- amorphous In-Ga oxide (In:Ga = 1:5), O atom (bonded to 3 Ga; 2.87 Å from the defect) at an O vacancy (charge +2; the missing O was bonded to 3 Ga; nearest metals Ga at 2.0 Å, Ga at 2.0 Å, Ga at 2.3 Å, Ga at 2.8 Å and Ga at 3.0 Å): r²SCAN (remark: not checked against measurements; a learned potential made the glass; without the cell's charged background, about 0.2 eV higher per unit of positive charge; with the core hole its sign may differ) initial-state O 1s core-level binding energy shift relative to the O average in the defect-free film 0.43 eV, O 1s binding energy shift without final-state effects, relative to the same atom in the absence of the defect 0.48 eV
- gaseous Pt(CO)2(py)⁺, doublet, cation of: dicarbonyl(pyridine)platinum: ωB97X-D3(BJ) zero-point energy 2.929 eV
- manganese replacing aluminum at a Σ5 (210)[001] symmetrical tilt boundary in CsCl-structured RuAl, 0.84 at/nm² of solute: r²SCAN minimum Mn-Ru distance 2.57 Å, minimum Mn-Al distance 2.74 Å, solute-induced expansion normal to the boundary (relative to the clean boundary) 0.01 Å, Mn dopant magnetic moment 3.36 μB
- isolated W adatom at the A-type step (square microfacet) of Rh(111): RPBE (remark: the same calculation in r2SCAN+rVV10 missed its lab check on barriers; the adatom is metastable, as it's lower once it enters or rearranges the surface) terrace migration energy for hopping, upper terrace 0.412 eV, diffusion barrier for hopping along the lower step edge 0.857 eV, energy barrier for an adatom at the upper step edge to hop down to the lower terrace 1.278 eV, Ehrlich–Schwoebel barrier for hopping (step-descent saddle energy minus terrace saddle energy) 0.991 eV, activation energy for step descent via the exchange mechanism, starting at the upper edge 0.188 eV, additional step-edge barrier for exchange descent, taken as descent saddle energy minus terrace saddle energy -0.098 eV
- hexagonal titanium (P63/mmc), diffusion of interstitial Ru: RPBE on r²SCAN geometries (remark: not checked against measurements; activation energies built on it missed their lab check) Em along [001] 0.28 eV, migration energy for three-dimensional diffusion 0.28 eV
- subsurface F_i beneath Co/Si-terminated CoSi2(110), energetically most favourable site 2.15–4.3 Å into the slab, at 1.2 F atoms per square nanometre: rev-vdW-DF2 (remark: this method missed its lab check on pure metals) ΔE_abs = E(host + F) + ½ E(H2, gas) − E(host) − E(HF, gas) 2.38 eV, energy with respect to surface-adsorbed F 3.58 eV
- (101) surface of α-cristobalite SiO2 with 4.9 Q³ silanols/nm², band of the O-H stretch of hydrogen-bonded OH bonded to Si (the highest in wavenumber of 3 such; one mode per cell) at the reacting site after the step O-SiMe3* + Sn(NMe2)4 → O-Sn(NMe2)3* + SiMe3(NMe2) (earlier: SiMe3(NMe2) binds at O-H and loses NMe2 as HNMe2), in-plane cell area of 1.6 nm²: r²SCAN+rVV10 (remark: such values missed their lab check in r2SCAN+rVV10; the product may have lower forms) harmonic wavenumber 3599 cm^-1, harmonic band position after H → D exchange 2622 cm^-1
- amorphous In-Ga-Zn oxide (In:Ga:Zn = 2:3:1), In atom (with a share of the trapped electrons; neighbours O at 2.17, 2.21, 2.23 and 2.28 Å; nearest metal In at 2.85 Å; 1.71 Å from the defect) at an O vacancy (charge 0; the missing O was bonded to 3 In and 1 Ga; nearest metals In at 1.7 Å, In at 2.3 Å, Ga at 2.5 Å, Ga at 2.8 Å and In at 2.8 Å): r²SCAN ΔSCF (remark: not checked against measurements; a learned potential made the glass) ΔBE(In 3d) relative to the In mean in the defect-free film -0.44 eV
- monoclinic hafnium(IV) oxide, In–N defect pair (In_Hf–N_O), charge +1, spin 1/2, on the O site with 3 Hf at a mean 2.08 Å, about C1 symmetry, nucleus: Hf with 7 O at 2.03 to 2.24 Å, 3.08 Å from the atom with the most spin: DD-PBE0 on HSE06 geometries integrated spin magnetization in the atom's Voronoi volume 0.010 electrons
- β-Si3N4 (P63/m), O on N's site next to Si on N's site, charge -1, spin 1/2, on the N site with 3 Si at a mean 1.74 Å and the N site with 3 Si at a mean 1.74 Å, about C1 symmetry: HSE06 integrated spin density summed over all N sites 0.20 electrons, integrated spin density summed over all O sites 0.07 electrons, integrated spin density summed over all Si sites 0.73 electrons
- 2H-tungsten(IV) selenide, O–H defect pair (O_Se–H_i), 2H polytype, at the measured lattice, charge +1, C3v symmetry, local vibrational mode: the highest of 4, mainly a stretch of O-H: RPBE harmonic wavenumber 3562 cm^-1
- amorphous In-Ga-Zn oxide (In:Ga:Zn = 4:2:3), H atom (neighbours Zn at 1.64 Å (which has 3 O), In at 2.03 Å (4 O); nearest O at 2.68 and 2.77 Å) at an O vacancy holding one H (charge -1; as H on metal; the missing O was bonded to 2 In and 2 Zn; nearest metals In at 1.7 Å, In at 2.1 Å, Zn at 2.3 Å, Zn at 2.3 Å and In at 3.2 Å): LAK on r²SCAN geometries (remark: such values missed their lab check, which had only other elements; a learned potential made the glass; metals trap two of the electrons, and in HSE06 such forms are almost never as stable as charge +1) ²H NMR quadrupolar coupling parameter C_Q 0.066 MHz, asymmetry ηQ of the quadrupole coupling tensor 0.14
- aqueous conversion of [Zn(C2H3O2)3(H2O)3]⁻ (octahedral, singlet, ligand bound by 3 carboxyl O) to [Zn(C2H3O2)3(H2O)2]⁻ (trigonal bipyramidal, singlet, ligand bound by 3 carboxyl O), balanced by liquid water; ligand, in any protonation state: acetate: LC-ωPBE-D3(BJ)/SMD//B3LYP-D4 with no outer waters (remark: not checked against measurements) ΔG° at 25 °C -16.1 kJ/mol
- As monovacancy near the interface of HfO2-capped, In-terminated InAs(001), 1.9 Å into the InAs from interface 1, the upper cation-terminated (001) face of InAs against HfO2, site bonded to 4 In: TASK (remark: one site in one model; one charge is only metastable; the same calculation in HSE06 missed its lab check) Fermi level position above the InAs VBM where the stable charge state changes between +3 and +2 -0.03 eV
- aluminium nitride, S–vacancy defect pair (S_N–Vac_Al), overall spin moment 2 μB when the defect charge is 0, 1 μB when it is -1, metastable arrangement when it is -1: HISS (remark: this method missed its lab check) acceptor ionization energy (0/1-) 2.57 eV, trap depth Ec − Et (0/1-) 4.05 eV
- amorphous ternary oxide containing indium and gallium in a mole ratio of 1 to 1, In atom (with a share of the trapped electrons; neighbours O at 2.18, 2.20, 2.27 and 2.33 Å; nearest metal Ga at 2.60 Å; 2.45 Å from the defect) at interstitial H (charge -1; as a hydroxyl; nearest metals In at 2.4 Å, Ga at 2.6 Å, In at 2.8 Å, Ga at 3.1 Å and Ga at 3.3 Å): HSE06 on r²SCAN geometries (remark: such values missed their lab check, which had only other elements; a learned potential made the glass; metals trap two of the electrons, and in HSE06 such forms are almost never as stable as charge +1; the sign means little, as η is near 1) quadrupole coupling constant C_Q of ¹¹⁵In -347 MHz, asymmetry ηQ of the quadrupole coupling tensor 0.88